First-principles data

InF3 (01-12) surface, ligand transfer F* + Ga(NMe2)3 → NMe2* + GaF(NMe2)2, which hands NMe2 to a top In atom (originally bonded to 6 F), 1.17 nm² slab cell
functional: RPBE//r2SCAN+rVV10
remark: r2SCAN+rVV10 missed its lab check on barriers; a higher saddle may lie on the way; a lower path may exist; its electronic state is in doubt; the saddle may be that of another motion
reverse barrier from the adsorbed products: 0.60 eV

theta-Al2O3, pair made of a substitutional Ga impurity at the Al site and an O-site vacancy, charge +1, spin 1/2, on the Al site with 4 O at a mean 1.77 Å and the O site with 3 Al at a mean 1.83 Å, about Cs symmetry, nucleus: O with 4 Al at 1.85 to 2.00 Å, 4.05 Å from the atom with the most spin
functional: PBEsol on HSE06 geometries
remark: this charge is never the stable one
isotropic ¹⁷O HFCC: -13.3 MHz
anisotropic part b of the ¹⁷O hyperfine interaction (A∥ = a_iso + 2b): -2.24 MHz
Voronoi spin population of the atom: 0.018 electrons

Fe-substituted GaN in the zinc blende structure, with a Fe cation site fraction of 4.17%, zero stress, one Ga46Fe2N48 special quasirandom structure (SQS)
functional: r2SCAN+rVV10
average AIM (Bader) charge of Ga: 1.65 e
average AIM (Bader) charge of Fe: 1.52 e
average AIM (Bader) charge of N: -1.65 e

reaction Ti(N(CH3)2)3(Cp)* → Ti(CH3NCH2)(N(CH3)2)2(Cp)* + H* on N/Ti-terminated TiN(100)
functional: RPBE//rev-vdW-DF2
remark: the barrier may be too low, as DFT didn't follow the whole path; the reactant is unbound in this method, so this means little
E_a from the adsorbed reactant: 1.03 eV

the transition state of the gas-phase ligand exchange Ru(CH3)Cp(CO)2 + AlCl3 → Ru(CH3)Cl(CO)2 + AlCpCl2, singlet path, step 1 of 2
functional: ωB97X-D3(BJ)
Al-C internuclear distance for the bond formed in going from reactants to products: 2.12 angstrom
Mayer bond order for the aluminum–carbon bond established in the course of the reaction: 0.58

Dy2O3 in Ia-3, No. 206, substitutional Bi impurity at the Dy site, Wyckoff 8a site, 6-fold coordinated by O, mean neighbour distance 2.28 Å
functional: r2SCAN with HSE06 band edges
remark: such peaks were too low in GaN
emission peak energy for radiative electron capture in charge state +2: 2.51 eV

wurtzite GaN in P63mc, No. 186, pair made of a substitutional Mn impurity at the Ga site and a H interstitial defect, lowest-energy configuration for each charge state
functional: r²SCAN
remark: not checked against measurements
lowest eigenvalue of the elastic dipole tensor in charge state 0 (positive for lattice expansion): 10.8 eV
middle principal value of the elastic dipole tensor P_ij at q = 0 (positive = expands the crystal): 10.8 eV
largest principal value of the elastic dipole tensor in charge state 0 (positive for lattice expansion): 11.1 eV

ScF3(100) slab at its fivefold-coordinated site, reaction Sc(dmae)2* + F* + Hdmae(g) → Sc(dmae)3* + HF(g) (dmae = 2-dimethylaminoethoxide) at a top Sc atom (originally bonded to 5 F), 1.62 nm² slab cell
functional: HSE06-D3(BJ)//r2SCAN+rVV10
remark: not checked against measurements; a state may be metastable; crowded by its periodic images; includes a rearrangement of the surface
energy change on ligand uptake: -0.32 eV

EtSH adsorbed on amorphous Si3N4 with 4.3 F and 4.3 NH per nm², coverage 0.86 per nm², intact
functional: r2SCAN+rVV10
remark: one small patch, and a learned potential made the glass; the surface is metastable, as it has a lower form
surface preparation energy (distortion to the adsorption geometry): 0.03 eV
energy cost of distorting the adsorbate from its free geometry to its adsorbed geometry: 0.01 eV
E_int between the deformed adsorbate and surface: -0.62 eV
adsorption energy contribution from nonlocal vdW correlation: -0.30 eV

monoclinic ZrO2 in P21/c, Ni on Zr's site, charge -1, spin 1/2, about C1 symmetry, nucleus: O with 3 Zr at 2.13 to 2.39 Å and 1 Ni at 2.19 Å, 2.19 Å from the atom with the most spin
functional: HSE
isotropic ¹⁷O HFCC: -7.38 MHz
anisotropic part b of the ¹⁷O hyperfine interaction (A∥ = a_iso + 2b): 1.55 MHz
¹⁷O quadrupole coupling constant: -2.88 MHz
η_Q: 0.28
Voronoi spin population of the atom: -0.014 electrons
spin-up minus spin-down s occupation in the atom's PAW sphere: 0.001 electrons

rutile TiO2, substitutional Tc impurity at the Ti site, total magnetic moment 1 μB for q = +2 and 2 μB for q = +1
functional: r2SCAN + one-dimensional multiphonon theory with HSE06 coupling
remark: depends on the cell's size; from an extrapolated curve; other routes probably dominate; such values missed their lab check badly, and real capture can be far faster
direct nonradiative multiphonon electron capture cross section at T = 300 K, initial charge state +2: 2.3e-20 cm²

amorphous In-Ga-Zn-O (In:Ga:Zn = 3:2:1), In atom (bonded to 6 O at 2.11 to 2.35 Å), quenched, defect-free, sample ID 6
functional: r²SCAN
remark: such values missed their lab check, which had only other elements; a learned potential made the glass
¹¹⁵In nuclear quadrupole coupling constant (C_Q): -200 MHz
asymmetry parameter η of the electric field gradient tensor: 0.68

β-ZrF4 (-111) surface, reaction Zr(NMe2)3* + F* + HNMe2(g) → Zr(NMe2)4* + HF(g) at a top Zr atom (originally bonded to 6 F), 1.80 nm² slab cell
functional: HSE06-D3(BJ)//r2SCAN+rVV10
remark: not checked against measurements; a state may be metastable
energy change on ligand uptake: 1.13 eV

Ru in P63/mmc, in shear on (10-11) along [-12-10], other stresses relaxed
functional: RPBE
remark: not checked against measurements; in r2SCAN an instability sets in before the peak
engineering shear strain γ_m corresponding to the stress maximum: 18.8 %

InGaZnO4 in P2/m, No. 10, substitutional W impurity at the In site, Ga and Zn ordered in rows, charge +2, spin 1/2, on the In site with 6 O at a mean 2.19 Å, about Ci symmetry, nucleus: In with 6 O at 2.13 to 2.30 Å, 3.34 Å from the atom with the most spin, mean of 2 alike
functional: DD-PBE0 on HSE06 geometries
remark: sensitive to the k-mesh; the isotropic part lacks core polarization
indium-115 isotropic HFC constant: 39.0 MHz
anisotropic ¹¹⁵In hyperfine interaction constant b (A∥ = a + 2b): 0.64 MHz

amorphous InZnO_x (In/Zn = 2/1), In atom (neighbours O at 2.07, 2.07, 2.12 and 2.17 Å; H at 1.88 Å; nearest metal In at 3.14 Å; 1.88 Å from the defect) at an O vacancy holding one H (charge +1; as H on metal; the missing O was bonded to 3 In; nearest metals In at 2.1 Å, In at 2.2 Å, In at 2.5 Å, Zn at 3.1 Å and Zn at 3.1 Å)
functional: LAK ΔSCF on r2SCAN geometries
remark: not checked against measurements; a learned potential made the glass; without the cell's charged background, about 0.2 eV higher per unit of positive charge
In 3d chemical shift in binding energy, referenced to the average of all In sites in the defect-free film: -0.09 eV